TASK run on 2 H added to a regular Si-Si bond near the interface of SiO2 on Si-strained Si0.75Ge0.25(001), 1.5 Å into the Si0.75Ge0.25 from interface 1 (remark: one site in one model; one charge is only metastable; includes a wider rearrangement of the stack; its depth differs with its charge; the same calculation in HSE06 missed its lab check) finished: (+1/0) charge transition level above the VBM of Si0.75Ge0.25 = -0.52 eV
HISS run on gallium(III) phosphide, P-site vacancy, net spin 1 μB at charge -2 and 0 μB at charge -3 (remark: one charge is never the lowest (negative U); the same atoms are lower as another defect; such values missed their lab check) finished: vertical defect-to-conduction-band transition energy, initial charge -3 = 1.31 eV, vertical photoluminescence energy for hole capture at charge -3 = 1.24 eV
DD-PBE0 on HSE06 geometries run on hexagonal lanthana in P-3m1, Ge-for-La substitution complexed with a F-for-O substitution, charge +1, spin 1/2, on the O site with 6 La at a mean 2.73 Å, about Cs symmetry, nucleus: Ge with 4 O at 1.88 to 1.93 Å, part of the defect and with the most spin (remark: this charge is never the stable one) finished: e²qQ/h of ⁷³Ge = 24.8 MHz, net spin within the atom's Voronoi cell = 0.425 electrons
RPBE//rev-vdW-DF2 run on SiHCl2 on PF3-covered, Si-terminated Mo3Si(110) (PF3 coverage 3.7 nm⁻²), 1.35 nm² cell (remark: the same calculation in rev-vdW-DF2 missed its lab check on clean surfaces) finished: formation energy relative to HCl(g), SiH4(g) and H2(g) = -1.05 eV, adsorption energy relative to that on the clean surface (positive = destabilized) = 0.97 eV
optB88-vdW//rev-vdW-DF2 run on elementary step HfNI3* → HfNI2* + I* at the Hf/N-terminated (100) surface of HfN (remark: the same calculation in rev-vdW-DF2 missed its lab check; the saddle has no imaginary mode on a rigid slab) finished: energy barrier for the surface reaction from the adsorbed initial state = 0.30 eV
LAK run on YMg2Cu9 in P6_3/mmc, r2SCAN structure finished: ρ₀λ product along a (constant mean free path approximation) = 19.8 ×10⁻¹⁶ Ω m², product of bulk resistivity and electron mean free path for current along c, with constant mean free path = 7.79 ×10⁻¹⁶ Ω m², ρ_0λ from the directionally averaged conductivity in the constant-mean-free-path approximation = 13.1 ×10⁻¹⁶ Ω m²
r2SCAN run on gallium(III) arsenide in F-43m, ordered alloy with antimony at a site fraction x = 1/8 on the arsenic sublattice, neutral Ga8As7Sb cell of symmetry F-43m, in tension along [111], other stresses relaxed finished: elastic strain energy per atom under a tensile strain of 1% = 1.0 meV/atom, elastic strain energy per atom under a tensile strain of 2.5% = 6.0 meV/atom, elastic strain energy per atom under a tensile strain of 5% = 23.0 meV/atom, elastic strain energy per atom under a tensile strain of 7.5% = 49.7 meV/atom, elastic strain energy per atom under a tensile strain of 10% = 84.2 meV/atom, elastic strain energy per atom under a tensile strain of 12.5% = 124.4 meV/atom
PBEsol on r2SCAN geometries run on nickel disilicide in Fm-3m, Os_i diffusion (remark: not checked against measurements) finished: 3D migration barrier = 4.16 eV, dissolution energy of Os at the rate-limiting saddle point (reference: bulk osmium) = 4.77 eV
LAK on r2SCAN geometries run on amorphous In-Zn-O with In:Zn = 5:1, O atom (bonded to 4 In; 3.33 Å from the defect) at an O vacancy holding one H (charge +1; as H on metal; the missing O was bonded to 2 In and 1 Zn; nearest metals Zn at 1.9 Å, In at 2.2 Å, In at 2.6 Å, Zn at 2.7 Å and In at 3.3 Å) (remark: such values missed their lab check; a learned potential made the glass; includes a lasting rearrangement of the glass) finished: ¹⁷O C_Q = -3.54 MHz
r2SCAN run on amorphous indium gallium zinc oxide with an atomic ratio of In:Ga:Zn = 2:3:1, O atom (bonded to 1 In, 1 Ga and 1 Zn; 3.51 Å from the defect) at interstitial H (charge -1; as a hydroxyl; nearest metals Zn at 2.3 Å, Ga at 2.5 Å, In at 2.7 Å, In at 3.0 Å and Ga at 3.1 Å) (remark: such values missed their lab check; a learned potential made the glass; it may ionize in a larger cell; metals trap two of the electrons, and in HSE06 such forms are almost never as stable as charge +1; includes a lasting rearrangement of the glass) finished: ¹⁷O C_Q = 3.87 MHz, η (EFG) = 0.74
PBEsol run on Zn diffusion along the [1-210] symmetric tilt boundary with a (10-12) boundary plane in hcp Ru (remark: the same calculation in r2SCAN missed its lab check) finished: migration energy of the Zn–vacancy pair on Ru sites along [1-210] = 2.26 eV, migration energy of the Zn–vacancy pair on Ru sites along [10-1-1] = 2.64 eV
CCSD(T)//ωB97X-D3(BJ) run on gas-phase dissociative electron attachment e⁻ + HNsBu2 → CH3CH2CH(CH3)NHC(CH3)CH2CH3⁻ + H, parent molecule: di-sec-butylamine (remark: not checked against measurements) finished: thermochemical threshold at 0 K = 3.78 eV
HISS run on rutile (titania), Hg-for-Ti substitution, net spin 1 μB at charge +1 and 0 μB at charge 0 (remark: one charge is never the lowest (negative U); depends on the cell's size; such barriers missed their lab check, and real ones can be far lower) finished: electron capture barrier E_b (classical, CCD, initial charge state q = +1) = 0.77 eV, Marcus electron-capture barrier, q = +1 = 0.81 eV
r2SCAN+rVV10 run on polar orthorhombic (Pca21) Hf0.5Zr0.5O2 with Y on 3.12% of the cation sites and F on 1.56% of the anion sites, stress-free, one quasi-random Zr16Hf15YO63F cell finished: ECN(Y) = 6.9, average bond length of Y = 2.246 Å, ECN(Hf) = 6.8, average bond length of Hf = 2.133 Å, ECN(Zr) = 6.7, average bond length of Zr = 2.146 Å
HSE06 ΔSCF on r2SCAN geometries run on amorphous indium gallium zinc oxide with an atomic ratio of In:Ga:Zn = 5:1:6, O atom (of a hydroxyl; neighbours Zn at 1.96 Å (which has 4 O), Ga at 2.15 Å (5 O), In at 2.31 Å (5 O); H at 0.991 Å; 0.99 Å from the defect) at interstitial H (charge -1; as a hydroxyl; nearest metals Ga at 2.4 Å, In at 2.5 Å, Ga at 2.5 Å, Zn at 2.6 Å and Zn at 2.6 Å) (remark: a learned potential made the glass; it may ionize in a larger cell; metals trap two of the electrons, and in HSE06 such forms are almost never as stable as charge +1; includes a lasting rearrangement of the glass; without the cell's charged background, about 0.2 eV higher per unit of positive charge) finished: O 1s core-level binding energy shift relative to the O average in the defect-free film = 1.19 eV
ωB97X-D3(BJ) run on gas-phase silylation Ru(acac)2(CO)2 + SiH2Cl2 → Ru(SiHCl2)(acac)(CO)2 + Hacac, Hacac: acetylacetone (enol), acac: acetylacetonate finished: ΔS_rxn at 298 K and 1 bar = 23.6 J/(mol K), ZPE contribution to the enthalpy of reaction = 5.7 kJ mol⁻¹
G0W0@ωB97X-D3(BJ)//ωB97X-D3(BJ) run on gaseous Ru(vtms)(CO)4, name: tetracarbonyl(vinyltrimethylsilane)ruthenium (remark: not checked against measurements) finished: negative of the energy of occupied level 1 relative to vacuum, counted from the highest, degenerate levels grouped = 8.0 eV, negative of the energy of occupied level 2 relative to vacuum, counted from the highest, degenerate levels grouped = 8.5 eV, negative of the energy of occupied level 3 relative to vacuum, counted from the highest, degenerate levels grouped = 9.8 eV, negative of the energy of occupied level 4 relative to vacuum, counted from the highest, degenerate levels grouped = 10.0 eV, negative of the energy of occupied level 5 relative to vacuum, counted from the highest, degenerate levels grouped = 10.2 eV, negative of the energy of occupied level 6 relative to vacuum, counted from the highest, degenerate levels grouped = 10.8 eV
detailed balance with unit sticking on RPBE//rev-vdW-DF2 run on SiF2I2 adsorbed on Si-terminated HfSi(210) (axes b < c < a) (remark: the same calculation in rev-vdW-DF2 missed its lab check on binding energies; an adsorbate has partly split) finished: log10(k_des/s⁻¹) at 200 °C = 10.2, log10(k_des/s⁻¹) at 300 °C = 11.2, log10(k_des/s⁻¹) at 400 °C = 12.0
HSE06 run on an O vacancy near the interface of amorphous ZrO2 on amorphous Al2O3, 0.6 Å into the amorphous ZrO2 from interface 1, at a site bonded to 3 Zr (remark: one site in one model; not converged with the cell's size; a lower structure may be missing; this method missed its lab check; includes rebonding) finished: unrelaxed trap level (+2 → +1, initial-state geometry) above the valence band top of amorphous ZrO2 = 5.01 eV, E_relax after vertical transition (+2 → +1) = 1.01 eV, unrelaxed trap level (+1 → +2, initial-state geometry) above the valence band top of amorphous ZrO2 = 2.61 eV, E_relax after vertical transition (+1 → +2) = 1.39 eV, configuration-coordinate difference ΔQ between the +2 and +1 charge states = 3.6 amu^½ Å
rev-vdW-DF2 run on SiCl4 on silicon-terminated tetragonal WSi2(112) with a pre-existing CO coverage of 9.6 per nm², 1.24 nm² cell (remark: the surface itself rearranges; the layer rearranges into a lower form than its reference; the layer has a lower arrangement that the search missed; the search may have missed a lower arrangement of the layer; may include a further rebuilding of the surface; the layer is metastable) finished: maximum Cl-Si bond length within the adsorbate = 2.06 Å
r2SCAN run on amorphous In-Ga-O with In:Ga = 2:1, Ga atom (bonded to 4 O; 3.08 Å from the defect) at interstitial H (charge +1; as a hydroxyl; nearest metals Ga at 2.6 Å, In at 2.7 Å, In at 2.8 Å, In at 2.8 Å and Ga at 3.1 Å) (remark: such values missed their lab check; a learned potential made the glass) finished: quadrupole interaction constant C_Q of the ⁷¹Ga nucleus = 7.8 MHz, η (EFG) = 0.58
r2SCAN run on InGaZnO4 (amorphous, quench rate = 3 K/ps), O atom (bonded to 1 In and 3 Zn; 3.89 Å from the defect) at an O vacancy holding two H (charge +2; as one H on metal and a hydroxyl; the missing O was bonded to 2 In and 2 Zn; nearest metals In at 2.1 Å, In at 2.1 Å, Zn at 2.2 Å, Zn at 2.5 Å and Ga at 3.4 Å) (remark: not checked against measurements; a learned potential made the glass; without the cell's charged background, about 0.2 eV higher per unit of positive charge; with the core hole its sign may differ) finished: O 1s binding energy shift in the initial-state approximation, relative to the O mean in the pristine film = 0.07 eV, O 1s BE shift (initial state only, same atom, defective minus pristine) = 0.08 eV
harmonic transition-state theory on optB88-vdW//rev-vdW-DF2 run on the reaction ScI2* → ScI* + I* on Sc/Si-terminated ScSi(010) (axes c < a < b) (remark: the same calculation in rev-vdW-DF2 missed its lab check on barriers) finished: log10 of the rate constant of the forward reaction in s⁻¹ at 200 °C = 2.5, log10 of the rate constant of the forward reaction in s⁻¹ at 300 °C = 4.2, log10 of the rate constant of the forward reaction in s⁻¹ at 400 °C = 5.4, log10 k_b (s⁻¹ per site, unit coverages) at 300 °C = 9.5
HSE06 on r2SCAN geometries run on amorphous indium gallium zinc oxide with an atomic ratio of In:Ga:Zn = 1:3:6, H atom (neighbours Ga at 1.60 Å (which has 3 O), Zn at 1.93 Å (3 O); nearest O at 2.55 and 2.61 Å) at an O vacancy holding two H (charge 0; as two H on metals; the missing O was bonded to 2 Ga and 1 Zn; nearest metals Ga at 1.8 Å, Ga at 1.9 Å, Zn at 2.5 Å, Ga at 2.6 Å and Zn at 3.2 Å) (remark: such values missed their lab check, which had only other elements; a learned potential made the glass) finished: ²H C_Q = 0.062 MHz, η (EFG) = 0.36
r2SCAN+rVV10 run on lead- and fluorine-doped TiO2 anatase (1 Pb in place of titanium and 2 F in place of oxygen in 16 formula units), lowest arrangement found, stress-free, space group P-4m2 (remark: not checked against measurements) finished: effective co-ordination number of lead = 6, greatest distance of any Pb atom from its ideal site = 0.00 Å, greatest distance of any O atom from its ideal site = 0.59 Å, greatest distance of any F atom from its ideal site = 0.85 Å
rev-vdW-DF2//r2SCAN+rVV10 run on α-cristobalite SiO2(101) with a single-silanol density of 4.9 nm⁻², reaction O-Ta(NMe2)4* + H2S → O-Ta(NMe2)3(SH)* + HNMe2 (co-reactant's ligand exchange; following O-H* + Ta(NMe2)5 → O-Ta(NMe2)4* + HNMe2; the grafted Ta is bonded to one O of the surface), 1.63 nm² cell (remark: not checked against measurements) finished: adsorption energy prior to reaction (negative values indicate binding) = -0.40 eV, ΔE_rxn (separated reactants → separated products) = -0.43 eV, energy of the separated products relative to the separated reactants for the best site identified = -0.47 eV, energy of reaction with all products still adsorbed, relative to the isolated reactants = -1.14 eV, desorption energy of the gaseous byproduct = 0.71 eV
RPBE run on V_O near the m-HfO2(001)/a-SiO2 interface, 6.0 Å into the amorphous SiO2 from interface 1, total charge 0, reaction: Si-Si + HF → Si-F + H-Si (remark: one path at one site in one model; not checked against measurements) finished: ΔE‡ (forward) = 1.79 eV, activation energy for the reverse reaction, E_a,r = 2.58 eV, reaction energy, ΔE = -0.79 eV
HSE06 on r2SCAN geometries run on amorphous Ga-Zn oxide (Ga:Zn = 5:1), O atom (bonded to 3 Ga; 2.79 Å from the defect) at an O vacancy (charge +2; the missing O was bonded to 3 Ga; nearest metals Ga at 1.8 Å, Ga at 2.0 Å, Ga at 2.4 Å, Ga at 3.2 Å and Ga at 3.2 Å) (remark: such values missed their lab check; a learned potential made the glass) finished: ¹⁷O C_Q = 6.67 MHz
rev-vdW-DF2 run on the reaction Ir(MeCp)(chd)* → Ir(cyclo[C(CH2)CHCHCHCH])(chd)* + H* on Ir(211) precovered with 7.7 CO per nm², 1.82 nm² cell, chd: 1,3-cyclohexadiene finished: C–H distance in the transition state, breaking bond = 1.42 Å, ν_imag of the transition state (magnitude, slab frozen) = 727 1/cm, Bader charge on the adsorbate in the transition state (net) = 0.08 e, ΔE_ZPE‡ for the forward reaction = -0.12 eV
ωB97M-V/SMD//B3LYP-D4 run on intermediate 2 of the OH⁻-induced Si-Si bond cleavage of SiH2(SiH3)-SiH3, a cluster model of silicon, in water, 1 further explicit water, etchant at 1 mol/L, associative path; at this point: with the bond broken and a new group on the center finished: Si-Si Wiberg bond order (bond to the leaving group) = 0.03, IAO partial charge of the central Si = 0.84 e, intrinsic atomic orbital (IAO) charge of the departing silicon = -0.25 e, Si–O Wiberg index for the newly created bond = 0.76
r2SCAN run on 4H-SiC in P63mc, Mg on Si's site next to Mg on Si's site, on the quasi-cubic site of Si and the quasi-cubic site of Si, net spin 2 μB at charge -2 and 1 μB at charge -3 (remark: the spin is unsure; the pair isn't bound at some charges; such barriers missed their lab check, and real ones can be far lower) finished: electron capture barrier E_b (classical, CCD, initial charge state q = -2) = 1.73 eV, Marcus electron-capture barrier, q = -2 = 2.38 eV, hole capture barrier from Marcus theory (initial charge state -3) = 1.70 eV
PBEsol ΔSCF on HSE06 geometries run on SiO2/4H-SiC(11-20) interface, O atom (bonded to 2 Si at 1.62 to 1.63 Å with an angle of 139°; 3.2 Å from the defect's centre; 3.5 Å into the amorphous SiO2 from the other interface) at interstitial C (charge -1; spin moment 1 μB; 4.5 Å into the amorphous SiO2 from the interface) in a stack (remark: atoms' shifts narrowly missed their lab check; one small model of the interface; the mean of any spin-split line) finished: O 1s CLS vs. the same atom with the defect absent = -0.31 eV